Simulation summary

Formula	Space group	Theory	Atomic volume [Å3/atom]
WNi7	Fm-3m, cubic	PET-OMat-S (machine-learned potential)	11.4